HSE06 with spin–orbit coupling gives conduction-band electrons in α-SrSi$_{2}$ a S (600 K, doping 1e+18 cm⁻³) of 92 uV/K, a S (600 K, doping 1e+19 cm⁻³) of 84 uV/K, a S (600 K, doping 1e+20 cm⁻³) of -16 uV/K and a S (600 K, doping 1e+21 cm⁻³) of -91 uV/K.